Computed values

With hybrid DFT (HSE06), we obtain for a boron–carbon defect pair (B_Si–C_Si) in 3C-silicon carbide (3C polytype, charge 0, spin 1/2, about Cs symmetry, nucleus: C with 1 C at 1.57 Å and 2 Si at 1.91 Å, with the most spin) a smallest-magnitude principal component of the carbon-13 HFC tensor of 37.4 MHz, an A(¹³C) principal value (second largest in magnitude) of 39.0 MHz, a principal ¹³C hyperfine coupling constant of largest magnitude of 220 MHz and a core spin-polarisation contribution to the ¹³C Fermi contact term of -70.7 MHz. Calculations on an arsenic–carbon defect pair (As_C–C_i) in carbon (Fd-3m) (charge 0, spin 1/2, about Cs symmetry, nucleus: C with 3 C at 1.33 to 1.45 Å and 1 As at 2.01 Å, part of the defect, 1.33 Å from the atom with the most spin) with hybrid DFT (HSE06) (remark: its atoms moved far from the named sites) yield a smallest-magnitude principal component of the carbon-13 HFC tensor of -23.3 MHz, an A(¹³C) principal value (second largest in magnitude) of -24.8 MHz, a principal ¹³C hyperfine coupling constant of largest magnitude of -30.5 MHz and a core spin-polarisation contribution to the ¹³C Fermi contact term of 2.56 MHz.